First-principles data

VNbO₄ (vanadium niobium oxide) (#7), +1.6% biaxial strain in the (001) plane | PBEsol | unit-cell edge length a 5.623 Å | lattice parameter b 4.775 Å | c-axis length 5.494 Å | ρ 5.218 g/cc | mean NN distance 1.933 Å | shortest Nb–neighbor distance in the first coordination shell 1.918 Å
MoNi intermetallic (#123) | PBEsol | net magnetization 0.02 μB/atom
rubidium cadmium tribromide (RbCdBr₃) (#221) | r2SCAN | bulk modulus B_0 29 GPa
K₂TaNbO₆ (potassium tantalum niobium oxide) (#123), +2% biaxial strain in the (001) plane | HSE06@PBE | theoretical minimum direct band gap 3.778 eV
AgNiCu₂ intermetallic (#8) | r2SCAN (remark: doubtful: it includes the strain energy of another functional's geometry) | E_f 0.17 eV/atom
GeSi₅ (#44) | HSE06@PBE | theoretical minimum direct band gap 1.623 eV
Li4YTaO6 (C2), +2.4% uniaxial strain along [100], other dimensions held | PBEsol | mean NN distance 2.049 Å | shortest O–neighbor distance in the first coordination shell 1.991 Å | longest center-to-vertex distance in the O coordination polyhedron 2.452 Å
FeCoNi₂B₄ (iron cobalt nickel boride) (#6) | RPBE (remark: doubtful: it includes the strain energy of another functional's geometry) | E_f -0.29 eV/atom
HfSi (Cmmm), on the lattice of NbSi | r2SCAN | mean NN distance 2.591 Å | avg. NN distance at the Hf site (4 neighbors) 2.591 Å
BaCaTi₂O₆ (barium calcium titanium oxide) (#123), +1.5% biaxial strain in the (001) plane | HSE06+D3(BJ) | theoretical energy band gap 3.25 eV
NaLiNb₂O₆ (sodium lithium niobium oxide) (#146), -1% biaxial strain in the (11-20) plane | PET-OMat-S (machine-learned potential) | mean atomic volume 11.8 Å3/atom
PbZn₅S₂Se₄ (#8) | PBEsol | E_f -0.59 eV/atom
Cs₄Mn₂O₅ (cesium manganese oxide) (#8) | r2SCAN | largest single-site spin moment (m_max) 3.650 Bohr magnetons
MgCo₆Ge₃Si₃ (#187) | PET-OMAD-S (machine-learned potential) | mean atomic volume 12.1 Å3/atom
V₅W₅Si₆ (vanadium tungsten silicide) (#8) | PBE | net magnetization 0.00 μB/atom
NaFeMnO₄ (sodium iron manganese oxide) (#74), -1.5% uniaxial strain along [001] | PBEsol | net magnetization 0.27 μB/atom
indium(II) sulfide (InS), sheet, +1.2% uniaxial strain along a shortest lattice vector | PBE+D3(BJ)+SOC | E_strain 0.773 meV per atom | uniaxial stress as force per unit width (positive for tension) 0.615 N/m
Sn3PbSe2Te2 (I4/mmm), +3% biaxial strain in the (001) plane | PBE | theoretical energy band gap 0.00 eV
ordered Ge₀.₂₅Si₀.₇₅O₂ (#71) | PBE0 | theoretical energy band gap 6.72 eV
CdSiBi2 (I-42d) | PBEsol | mean atomic volume 33.0 Å3/atom
ordered Zr₀.₇₅Hf₀.₂₅O₂ (#115), -1.5% biaxial strain in the (110) plane | SevenNet-0 (machine-learned potential) | mean atomic volume 11.4 Å3/atom
ZrSi₃C₄ (#156) | PET-MAD-S 1.6 (machine-learned potential) (remark: without LO-TO splitting) | highest optical phonon frequency at Γ 925 cm^-1
CoPd₂NiGe₄ (cobalt palladium nickel germanide) (#6) | PBEsol | mean atomic volume 14.4 Å3/atom
B2 NiSi (Pm-3m) | PBE | E_f -0.28 eV/atom [lab value: NiSi (Pnma): formation enthalpy = -20.6 kcal/mol (298 K)]